DFT results

rutile-type silica, at 4 GPa
functional: SevenNet-0 (machine-learned potential)
enthalpy with the P63/mmc phase taken as zero: -39.02 meV/atom